{"compound": "monoclinic SnGe3Si2N8", "space_group": "Pm, No. 6", "system": "Bi_Ge (site 1 of 3), site fraction 1/6", "method": "PBE", "remark": "doubtful", "net μ_spin per cell [μB]": 0.333, "largest local magnetic moment (spin contribution) [μB]": 0.045}
{"compound": "GeSi3O8", "space_group": "C2", "system": "B substituting for Si (site 1 of 2), 1 in 6", "method": "optB88-vdW", "net μ_spin per cell [μB]": 1, "largest local magnetic moment (spin contribution) [μB]": 0.263}
{"compound": "monoclinic Al4SbPAs2", "space_group": "Pm, No. 6", "system": "neutral As_i, 32-atom host supercell", "method": "PBEsol", "remark": "doubtful: the moment doesn't fit the electron count, so bands are partly filled on this k-mesh", "net μ_spin per cell [μB]": 0.863, "largest local magnetic moment (spin contribution) [μB]": 0.115}
{"compound": "quartz (silica)", "space_group": "P3221, No. 154", "system": "F_O, site fraction 1/18", "method": "PBEsol", "net μ_spin per cell [μB]": 1, "largest local magnetic moment (spin contribution) [μB]": 0.094}
{"compound": "ilmenite-type ZnGeO3", "space_group": "R-3", "system": "neutral F interstitial, 40-atom cell", "method": "r2SCAN", "net μ_spin per cell [μB]": 1, "largest local magnetic moment (spin contribution) [μB]": 0.251}
{"compound": "ZrTi3O8", "space_group": "P1", "system": "neutral Li interstitial, 24-atom cell", "method": "TPSS", "net μ_spin per cell [μB]": 1, "largest local magnetic moment (spin contribution) [μB]": 0.287}
{"compound": "Li4Cl3Br", "space_group": "Cmmm", "system": "Te substituting for Br, 1 in 4", "method": "RPBE", "remark": "doubtful", "net μ_spin per cell [μB]": 0.332, "largest local magnetic moment (spin contribution) [μB]": 0.133}
{"compound": "MoSSe", "space_group": "P-6m2", "system": "As substituting for Se (site 1 of 2), 1 in 12", "method": "PBE0", "remark": "doubtful", "net μ_spin per cell [μB]": 0.001, "largest local magnetic moment (spin contribution) [μB]": 0.001}
{"compound": "cubic Zn4Li4As3P", "space_group": "P-43m, No. 215", "system": "neutral Li_Zn, 24-atom host supercell", "method": "mBJ", "remark": "doubtful", "net μ_spin per cell [μB]": 0.397, "largest local magnetic moment (spin contribution) [μB]": 0.037}
{"compound": "A-cerium(III) oxide", "system": "neutral Cu_i, 30-atom host supercell", "method": "PBEsol", "net μ_spin per cell [μB]": 10.99, "largest local magnetic moment (spin contribution) [μB]": 0.871}
{"compound": "tetragonal InLiCs2Cl4", "space_group": "P4mm, No. 99", "system": "Se_Cl (next to 1 Li), site fraction 1/16", "method": "SCAN", "net μ_spin per cell [μB]": 1, "largest local magnetic moment (spin contribution) [μB]": 0.525}
{"compound": "rhombohedral NbTaLi2O6", "space_group": "R3, No. 146", "system": "neutral V_Ta, 40-atom host supercell", "method": "PW91", "net μ_spin per cell [μB]": 5, "largest local magnetic moment (spin contribution) [μB]": 0.599}